cubic FeKCs$_{2}$F$_{6}$ [Fm$\bar{3}$m] by r2SCAN+U (remark: the magnetic order is undecided) => maximum atomic magnetic moment μ$_{max}$ 4.10 μ_B, μ_0M_s 0.32 T, magnetic energy difference ΔE = E$_{other}$ − E$_{FM}$ (lowest-energy other order) 0.0 meV per magnetic atom
EuCuP [I41md] by r2SCAN => maximum atomic magnetic moment μ$_{max}$ 6.75 μ_B, μ_0M_s 1.41 T, magnitude of the spin polarisation P at the Fermi energy 100 %, magnetic energy difference ΔE = E$_{other}$ − E$_{FM}$ (lowest-energy other order) 31 meV per magnetic atom